Computed values

* hydroxylated α-cristobalite SiO2(101) surface with a single-silanol density of 4.9 OH/nm², etch step (*O)3Si(OH) + HF(g) + NH3(g) → (*O)2SiF(OH) + *OH + NH3(g) (HF breaking the Si-O back bond, with NH3 as the proton's relay), simulation cell with a 1.63 nm² cross-section parallel to the surface: r2SCAN+rVV10 Si-F distance of the newly formed bond in the product 1.59 Å, O-H distance of the newly formed bond in the product 0.96 Å
* a-InGaZnO4 obtained at a quenching rate of 270 K ps⁻¹, In atom (bonded to 4 O; to 6 O without the defect; 3.71 Å from the defect) at interstitial H (charge +1; as a hydroxyl; nearest metals Zn at 2.6 Å, Zn at 2.6 Å, Zn at 2.7 Å, In at 2.9 Å and Ga at 3.1 Å): r²SCAN (remark: such values missed their lab check, which had only other elements; a learned potential made the glass) C_Q (e²qQ/h) of ¹¹⁵In 245 MHz, EFG tensor asymmetry 0.60
* clean Si(001)-(2×1) with its surface layer replaced by Sb, reaction N (adatom) + Sb (top layer) → N (top layer) + Sb (adatom) (an adatom's exchange into the top layer), cell cross-section 2.36 nm² parallel to the surface: rev-vdW-DF2//r2SCAN+rVV10 (remark: not checked against measurements) transition-state energy relative to an intermediate 0.52 eV, barrier for the reverse reaction 2.38 eV
* VI4⁻(g) → VI3⁻(g) + I(g): ωB97M-V//ωB97X-D3(BJ) (remark: not checked against measurements; unsure, as CCSD(T) disagrees) dissociation energy D_0 2.22 eV
* interstitial O near the interface of amorphous HfO2 on amorphous In3GaZn2O8, 1.0 Å into the amorphous HfO2 from interface 1, bonded to 1 In + 2 O at charge +2, bonded to 1 Hf + 1 In + 1 Zn at charge -2: r²SCAN (remark: one site in one model; the glass itself may hold the carrier; the same calculation in HSE06 missed its lab check) E(+1/0) − EV, with EV of amorphous In3GaZn2O8 0.20 eV, E(0/-2) − EV, with EV of amorphous In3GaZn2O8 0.63 eV
* β-Si3N4 (space group P63/m), Mn_Si defect, total magnetic moment 3 μB for q = 0 and 4 μB for q = -1: HSE06 (remark: such values missed their lab check) Franck–Condon shift dFC in charge state 0, from the geometry of charge state -1 0.78 eV, mean number of phonons emitted (Huang–Rhys factor) on relaxing in charge state 0 from the charge -1 geometry 11, effective harmonic phonon energy of the q = 0 potential energy curve in the 0/-1 configuration coordinate diagram 60 meV, Franck–Condon shift dFC in charge state -1, from the geometry of charge state 0 0.85 eV, mean number of phonons emitted (Huang–Rhys factor) on relaxing in charge state -1 from the charge 0 geometry 12, effective harmonic phonon energy of the q = -1 potential energy curve in the 0/-1 configuration coordinate diagram 60 meV
* bare TiN(100), reaction [C4H9S]* + HfCl4 → Cl* + [C4H9S]HfCl3 at a full inhibitor layer of butanethiol (bound by BuSH → C4H9S* + ½ H2; 5.6 per nm²), 1.78 nm² cell: r2SCAN+rVV10 (remark: not checked against measurements; in the adsorbed product the ligand only bridges to the surface; other bonds change too; the reference layer relaxed to a lower form) adsorbed-product state energy with respect to the isolated reactants 0.18 eV
* bilayer of α-In2Se3-type Ga2Se3 (fourfold side down) sliding from AbBcA BcCaB to AbBcA CaAbC stacking, anion positions in capital letters, lowest atomic plane first: r2SCAN+rVV10 (remark: not checked against measurements) magnitude of the electrostatic potential step across a lone α-In2Se3-type Ga2Se3 layer on this lattice 1.285 V, change in electrostatic potential difference across the slab (vacuum above minus vacuum below) -20.2 mV, switchable out-of-plane polarization P_2D (half the absolute change in dipole per area) 0.090 pC/m, interlayer binding energy (in AbBcA BcCaB stacking) 16.31 meV/Å²